DFT results

| Crystal | Symmetry | Case | lab value | Theory | Result |
|---|---|---|---|---|---|
| orthorhombic In2AlBN4 | Amm2, no. 38 | - | - | GGA-PBEsol | lowest photon energy hν with α ≥ 10 μm⁻¹ 2.246 eV; reflectance at 589 nm 25.12 %; n at 589 nm 2.957; extinction coefficient at 589 nm 0.374; n at 193 nm 2.320; extinction coefficient at 193 nm 1.262 |
| monoclinic ordered Sr0.5Ca0.5Sb2O4 | Cm, no. 8 | - | - | mBJ | lowest photon energy hν with α ≥ 10 μm⁻¹ 3.989 eV; reflectance at 589 nm 11.78 %; n at 589 nm 2.045; extinction coefficient at 589 nm 0.000; n at 193 nm 1.991; extinction coefficient at 193 nm 1.057 |
| trigonal Zn5HgSe3Te3 | P3m1, no. 156 | at a pressure of 0.5 GPa | - | r²SCAN | lowest photon energy hν with α ≥ 10 μm⁻¹ 2.828 eV; reflectance at 589 nm 25.01 %; n at 589 nm 2.983; extinction coefficient at 589 nm 0.220; n at 193 nm 1.947; extinction coefficient at 193 nm 2.224 |
| hexagonal radium oxide | P63/mmc, no. 194 | - | - | r²SCAN | lowest photon energy hν with α ≥ 10 μm⁻¹ 3.877 eV; reflectance at 589 nm 13.81 %; n at 589 nm 2.183; extinction coefficient at 589 nm 0.000; n at 193 nm 2.167; extinction coefficient at 193 nm 1.152 |
| Ba5Sb2OSe | P4/mmm | - | - | HSE06 | lowest photon energy hν with α ≥ 10 μm⁻¹ 2.057 eV; reflectance at 589 nm 27.42 %; n at 589 nm 3.104; extinction coefficient at 589 nm 0.514; n at 193 nm 1.363; extinction coefficient at 193 nm 1.450 |
| KSrBi | P4/nmm | - | - | HSE06 | lowest photon energy hν with α ≥ 10 μm⁻¹ 2.187 eV; reflectance at 589 nm 27.34 %; n at 589 nm 3.135; extinction coefficient at 589 nm 0.403; n at 193 nm 0.638; extinction coefficient at 193 nm 1.137 |
| akimotoite (magnesium metasilicate) | - | (11-20)-plane biaxial strain: +3%, cell clamped out of plane | unstrained MgSiO3 (enstatite (orthorhombic)): refractive index 1.65 (at 589 nm, single value) | GGA-PBEsol | lowest photon energy hν with α ≥ 10 μm⁻¹ 6.274 eV; reflectance at 589 nm 8.533 %; n at 589 nm 1.825; extinction coefficient at 589 nm 0.000; n at 193 nm 2.121; extinction coefficient at 193 nm 0.169 |
| monoclinic Sr3MoO6 | C2/m, no. 12 | at a pressure of 20 GPa | - | mBEEF | lowest photon energy hν with α ≥ 10 μm⁻¹ 3.453 eV; reflectance at 589 nm 15.59 %; n at 589 nm 2.305; extinction coefficient at 589 nm 0.000; n at 193 nm 1.407; extinction coefficient at 193 nm 0.105 |
| rhombohedral calcium stannate | R-3, no. 148 | strained +1.5% in shear between [1-100] and [11-20] | - | HSE06 | lowest photon energy hν with α ≥ 10 μm⁻¹ 5.395 eV; reflectance at 589 nm 8.823 %; n at 589 nm 1.845; extinction coefficient at 589 nm 0.000; n at 193 nm 2.200; extinction coefficient at 193 nm 0.331 |
| hexagonal ordered In0.25Al0.75S | P63mc, no. 186 | - | - | HSE06+D3(BJ) | lowest photon energy hν with α ≥ 10 μm⁻¹ 3.510 eV; reflectance at 589 nm 18.95 %; n at 589 nm 2.542; extinction coefficient at 589 nm 0.000; n at 193 nm 2.628; extinction coefficient at 193 nm 1.741 |
| GeHfO3 | Pm-3m | - | - | TM | lowest photon energy hν with α ≥ 10 μm⁻¹ 2.532 eV; reflectance at 589 nm 30.07 %; n at 589 nm 3.406; extinction coefficient at 589 nm 0.263; n at 193 nm 1.388; extinction coefficient at 193 nm 1.490 |
| cubic Rb2InBiBr6 | Fm-3m, no. 225 | - | - | M06-2X | lowest photon energy hν with α ≥ 10 μm⁻¹ 3.417 eV; reflectance at 589 nm 13.06 %; n at 589 nm 2.132; extinction coefficient at 589 nm 0.000; n at 193 nm 2.044; extinction coefficient at 193 nm 0.591 |
| Cs2AgRhCl6 | Fm-3m | - | - | rSCAN | lowest photon energy hν with α ≥ 10 μm⁻¹ 2.230 eV; reflectance at 589 nm 27.03 %; n at 589 nm 3.162; extinction coefficient at 589 nm 0.095; n at 193 nm 1.524; extinction coefficient at 193 nm 0.131 |
| NiAs-type barium oxide | - | (11-20)-plane biaxial strain: -2.4% | unstrained BaO (Fm-3m): refractive index 1.98 (at 589 nm, made by fusion) | revM06 | lowest photon energy hν with α ≥ 10 μm⁻¹ 6.266 eV; reflectance at 589 nm 9.896 %; n at 589 nm 1.918; extinction coefficient at 589 nm 0.000; n at 193 nm 2.363; extinction coefficient at 193 nm 0.165 |
| orthorhombic Zr2N2Te | Immm, no. 71 | (001)-plane biaxial strain: +1% | - | AM05 | lowest photon energy hν with α ≥ 10 μm⁻¹ 2.193 eV; reflectance at 589 nm 38.11 %; n at 589 nm 4.199; extinction coefficient at 589 nm 0.330; n at 193 nm 2.143; extinction coefficient at 193 nm 1.761 |
| rhombohedral Sr2ZnAsPO8 | R3m, no. 160 | - | - | r²SCAN | lowest photon energy hν with α ≥ 10 μm⁻¹ 4.608 eV; reflectance at 589 nm 9.270 %; n at 589 nm 1.875; extinction coefficient at 589 nm 0.000; n at 193 nm 2.127; extinction coefficient at 193 nm 0.308 |
| rhombohedral AuRhO2 | R-3m, no. 166 | strained +5.4% in shear between [1-100] and [0001] | - | GGA-PBEsol | lowest photon energy hν with α ≥ 10 μm⁻¹ 1.213 eV; reflectance at 589 nm 39.32 %; n at 589 nm 3.074; extinction coefficient at 589 nm 1.915; n at 193 nm 1.850 |
| hexagonal calcium nitride | P63/mmc, no. 194 | - | - | r²SCAN | lowest photon energy hν with α ≥ 10 μm⁻¹ 2.574 eV; reflectance at 589 nm 21.59 %; n at 589 nm 2.729; extinction coefficient at 589 nm 0.126; n at 193 nm 1.741; extinction coefficient at 193 nm 0.668 |
| tetragonal Cu2CdSiSe4 | I-42m, no. 121 | - | - | r²SCAN | lowest photon energy hν with α ≥ 10 μm⁻¹ 2.073 eV; reflectance at 589 nm 29.22 %; n at 589 nm 3.269; extinction coefficient at 589 nm 0.502; n at 193 nm 2.160; extinction coefficient at 193 nm 1.788 |
| orthorhombic copper(I) dicyanamide | Cmcm, no. 63 | - | - | HSE06+D3(BJ) | lowest photon energy hν with α ≥ 10 μm⁻¹ 3.871 eV; reflectance at 589 nm 13.19 %; n at 589 nm 2.140; extinction coefficient at 589 nm 0.000; n at 193 nm 2.185; extinction coefficient at 193 nm 1.327 |
| rhombohedral Sc6TeO12 | R-3, no. 148 | at a pressure of 8 GPa | - | GGA-PBEsol | lowest photon energy hν with α ≥ 10 μm⁻¹ 4.685 eV; reflectance at 589 nm 15.29 %; n at 589 nm 2.284; extinction coefficient at 589 nm 0.000; n at 193 nm 2.727; extinction coefficient at 193 nm 1.167 |
| orthorhombic KCO2H | Cmcm, no. 63 | (100)-plane biaxial strain: -1% | - | GGA-PBEsol | lowest photon energy hν with α ≥ 10 μm⁻¹ 5.585 eV; reflectance at 589 nm 5.644 %; n at 589 nm 1.623; extinction coefficient at 589 nm 0.000; n at 193 nm 1.471; extinction coefficient at 193 nm 0.684 |
| monoclinic BaGeAs2O8 | C2/m, no. 12 | (001)-plane biaxial strain: -0.8% | - | HSE12 | lowest photon energy hν with α ≥ 10 μm⁻¹ 6.925 eV; reflectance at 589 nm 7.070 %; n at 589 nm 1.724; extinction coefficient at 589 nm 0.000; n at 193 nm 2.002; extinction coefficient at 193 nm 0.054 |
| orthorhombic scandium chloride | Pmmn, no. 59 | - | - | rev-vdW-DF2 | lowest photon energy hν with α ≥ 10 μm⁻¹ 3.265 eV; reflectance at 589 nm 13.71 %; n at 589 nm 2.176; extinction coefficient at 589 nm 0.000; n at 193 nm 1.369; extinction coefficient at 193 nm 1.139 |
| anorpiment (arsenic(III) sulfide) | - | - | As2S3 (amorphous): refractive index 2.46 (at 1150 nm, 298 K) | mTASK | lowest photon energy hν with α ≥ 10 μm⁻¹ 3.637 eV; reflectance at 589 nm 18.16 %; n at 589 nm 2.485; extinction coefficient at 589 nm 0.000; n at 193 nm 2.379; extinction coefficient at 193 nm 1.536 |
| orthorhombic ordered MgS0.25Se0.5Te0.25 | Aem2, no. 39 | - | - | mBJ | lowest photon energy hν with α ≥ 10 μm⁻¹ 4.805 eV; reflectance at 589 nm 12.88 %; n at 589 nm 2.119; extinction coefficient at 589 nm 0.000; n at 193 nm 2.487; extinction coefficient at 193 nm 1.763 |
| Al4S2Se3Te | Pm | - | - | mTASK | lowest photon energy hν with α ≥ 10 μm⁻¹ 4.024 eV; reflectance at 589 nm 18.60 %; n at 589 nm 2.512; extinction coefficient at 589 nm 0.099; n at 193 nm 3.086; extinction coefficient at 193 nm 1.338 |
| cubic krypton | Fm-3m, no. 225 | - | Kr (solid, Fm-3m): refractive index 1.367 (at 589 nm, 67 K) | QSGW | lowest photon energy hν with α ≥ 10 μm⁻¹ 12.73 eV; reflectance at 589 nm 2.249 %; n at 589 nm 1.353; extinction coefficient at 589 nm 0.000; n at 193 nm 1.393; extinction coefficient at 193 nm 0.000 |
| BaZrF6 | Fm-3m | -1.5% biaxial strain in the (110) plane | - | HSE06 | lowest photon energy hν with α ≥ 10 μm⁻¹ 9.728 eV; reflectance at 589 nm 2.128 %; n at 589 nm 1.342; extinction coefficient at 589 nm 0.000; n at 193 nm 1.415; extinction coefficient at 193 nm 0.000 |
| rhombohedral Zn3InAlSe6 | R3, no. 146 | (0001)-plane biaxial strain: +3%, cell clamped out of plane | - | HSE06 | lowest photon energy hν with α ≥ 10 μm⁻¹ 3.596 eV; reflectance at 589 nm 19.25 %; n at 589 nm 2.563; extinction coefficient at 589 nm 0.005; n at 193 nm 2.273; extinction coefficient at 193 nm 1.508 |
| rhombohedral BaLi4Sb2 | R-3m, no. 166 | strained +4.5% in shear between [0001] and [11-20] | - | HSE03 | lowest photon energy hν with α ≥ 10 μm⁻¹ 1.894 eV; reflectance at 589 nm 36.65 %; n at 589 nm 3.766; extinction coefficient at 589 nm 1.032; n at 193 nm 0.956; extinction coefficient at 193 nm 1.897 |
| Mn3MoO6 | R-3 | - | - | HSE06 | lowest photon energy hν with α ≥ 10 μm⁻¹ 1.440 eV; n at 193 nm 1.895; extinction coefficient at 193 nm 0.832 |